Calculated properties

formula  symmetry  case  theory  result
GaAl6N3As4  R3m  -  r2SCAN meta-GGA  ρ_calc 3.955 g/cm^3; nearest-neighbor distance averaged over all atoms 2.126 Å; lattice parameter a 3.628 Å; lattice parameter c 63.34 Å; average As-site bond length (4 nearest neighbors) 2.362 Å
Mg3ZnS4  R3m  -  DFT (PBEsol)  ρ_calc 2.557 g/cm^3; nearest-neighbor distance averaged over all atoms 2.394 Å; lattice parameter a 3.935 Å; lattice parameter c 38.73 Å; average Mg-site bond length (4 nearest neighbors) 2.430 Å
ZrPt3B  Pm-3m  -  r2SCAN meta-GGA  ρ_calc 14.82 g/cm^3; nearest-neighbor distance averaged over all atoms 2.304 Å; lattice parameter a 4.255 Å; average Pt-site bond length (2 nearest neighbors) 2.127 Å
NaBeP  P4/nmm  -  r2SCAN meta-GGA  ρ_calc 2.229 g/cm^3; nearest-neighbor distance averaged over all atoms 2.463 Å; lattice parameter a 3.759 Å; lattice parameter c 6.643 Å; average P-site bond length (4 nearest neighbors) 2.260 Å
LiAgPtSn  F-43m  -  DFT (PBEsol)  ρ_calc 10.89 g/cm^3; nearest-neighbor distance averaged over all atoms 2.768 Å; lattice parameter a 6.393 Å; average Ag-site bond length (8 nearest neighbors) 2.768 Å
Zr2Cu4ZnAl  P-3m1  -  r2SCAN meta-GGA  ρ_calc 7.240 g/cm^3; nearest-neighbor distance averaged over all atoms 2.553 Å; lattice parameter a 4.203 Å; lattice parameter c 7.932 Å; average Cu-site bond length (11 nearest neighbors) 2.678 Å
Ta5Ru  Cmmm  -  r2SCAN meta-GGA  ρ_calc 16.25 g/cm^3; nearest-neighbor distance averaged over all atoms 2.774 Å; lattice parameter a 4.649 Å; cell parameter along the b axis 13.75 Å; lattice parameter c 3.215 Å; first-shell ⟨d⟩ at the Ta site 2.983 Å
Mg7In  P-6m2  -  r2SCAN meta-GGA  ρ_calc 2.632 g/cm^3; nearest-neighbor distance averaged over all atoms 3.139 Å
KAuI2  C2/m  -  r2SCAN meta-GGA  ρ_calc 4.737 g/cm^3; nearest-neighbor distance averaged over all atoms 2.819 Å; lattice parameter a 8.218 Å; cell parameter along the b axis 6.032 Å; lattice parameter c 7.351 Å; conventional unit-cell parameter β 109.5 deg
LuTa2Ru3  P4/mmm  -  r2SCAN meta-GGA  ρ_calc 14.08 g/cm^3; nearest-neighbor distance averaged over all atoms 2.736 Å; lattice parameter a 3.187 Å; lattice parameter c 9.753 Å; average Lu-site bond length (12 nearest neighbors) 2.995 Å
Mg2Zn3S3Se2  R3m  -  r2SCAN meta-GGA  ρ_calc 3.751 g/cm^3; nearest-neighbor distance averaged over all atoms 2.396 Å; lattice parameter a 3.962 Å; lattice parameter c 48.74 Å; average Mg-site bond length (4 nearest neighbors) 2.475 Å
LiZrRhSn  F-43m  -0.75% (001) biaxial strain  r2SCAN meta-GGA  ρ_calc 8.001 g/cm^3; nearest-neighbor distance averaged over all atoms 2.783 Å; min. Sn–1NN distance 2.783 Å; longest Sn–neighbour distance in the first coordination sphere 2.783 Å; perpendicular strain ε⊥ along the (001) normal 0.810 %